Computed values

crystal; space group; theory; wire-grid polarisation extinction ratio for 365 nm light [dB]; transmittance of the wire-grid polariser at a wavelength of 365 nm [%]
BaRh₂Ge₂; I4/mmm, #139; Meep, on r2SCAN; 23.3; 65